DFT results

Na3VO4 (space group Pmn21); PBE+U; lattice constant a 7.129 Å; lattice constant b 6.166 Å; lattice constant c 5.642 Å
SiC₃ (space group P-4m2), +1.5% isotropic strain within the (001) plane; GGA-PBEsol; lattice constant a 2.824 Å; lattice constant c 4.071 Å; density 3.279 g/cm³; mean distance to the nearest neighbour 1.700 Å; shortest distance from C to its first shell of neighbours 1.655 Å; longest distance from C to its first shell of neighbours 1.835 Å
BiFeO₂S (space group Pmm2); rev-vdW-DF2; lattice constant a 3.511 Å; lattice constant b 4.342 Å; lattice constant c 4.996 Å; density 7.171 g/cm³; mean distance to the nearest neighbour 2.054 Å
PdNi3Si4 (space group Pm), +2% uniaxial strain along [001]; GGA-PBEsol; lattice constant a 5.246 Å; lattice constant b 3.318 Å; lattice constant c 5.784 Å; density 6.513 g/cm³; mean distance to the nearest neighbour 2.303 Å; shortest distance from Si to its first shell of neighbours 2.239 Å
Ti₂Si₃C₅ (space group R3m), -1.2% isotropic strain within the (0001) plane; r²SCAN; lattice constant a 3.132 Å; lattice constant c 39.62 Å; density 3.553 g/cm³; mean distance to the nearest neighbour 1.915 Å; shortest distance from C to its first shell of neighbours 1.862 Å; longest distance from C to its first shell of neighbours 2.093 Å
Li₂TaNbO₆ (space group R-3); GGA-PBE; lattice constant a 5.208 Å; lattice constant c 13.85 Å; density 5.875 g/cm³; mean distance to the nearest neighbour 1.998 Å; shortest distance from Ta to its first shell of neighbours 1.999 Å; longest distance from Ta to its first shell of neighbours 1.999 Å
Ba2FeNbO6 (space group P4/mmm), spins ferromagnetic; GGA-PBE; lattice constant a 4.030 Å; lattice constant c 8.418 Å; density 6.308 g/cm³; mean distance to the nearest neighbour 2.157 Å
Ga₇CCl₁₂ (space group R-3), external pressure of 8 GPa; GGA-PBE; lattice constant a 12.26 Å; lattice constant c 8.634 Å; density 4.103 g/cm³; mean distance to the nearest neighbour 2.350 Å
2H-SiC (space group P63mc), -1% biaxial strain in the (11-20) plane; GGA-PBEsol; lattice constant a 3.061 Å; lattice constant c 5.007 Å; density 3.256 g/cm³; mean distance to the nearest neighbour 1.873 Å; shortest distance from Si to its first shell of neighbours 1.873 Å; longest distance from Si to its first shell of neighbours 1.885 Å [lab value: unstrained SiC (2H wurtzite, P63mc): density = 3.2 g/cm³ (single crystal, X-ray density, X-ray diffraction); unstrained SiC (2H, P63mc): a = 3.076, c = 5.058 Å]
Ti₂Fe₄SnC (space group P4/mmm); GGA-PBEsol; lattice constant a 3.977 Å; lattice constant c 5.785 Å; density 8.162 g/cm³; mean distance to the nearest neighbour 2.419 Å; shortest distance from Sn to its first shell of neighbours 2.548 Å; longest distance from Sn to its first shell of neighbours 2.893 Å
β-Zr, external pressure of 1.5 GPa; r²SCAN; lattice constant a 3.560 Å; density 6.715 g/cm³; mean distance to the nearest neighbour 3.083 Å; shortest distance from Zr to its first shell of neighbours 3.083 Å; longest distance from Zr to its first shell of neighbours 3.083 Å; change in volume -1.635 % [lab value: Zr (β, bcc, Im-3m) at ambient pressure: density = 6.44 g/cm³ (high-temperature phase); Zr (β, cI2, Im-3m) at ambient pressure: a = 3.609 Å]
NbWTa₂S₃Te₃Se₂ (space group P3m1), -3% isotropic strain within the (0001) plane; rVV10; lattice constant a 3.392 Å; lattice constant c 26.71 Å; density 7.959 g/cm³; mean distance to the nearest neighbour 2.601 Å; shortest distance from W to its first shell of neighbours 2.573 Å; longest distance from W to its first shell of neighbours 2.747 Å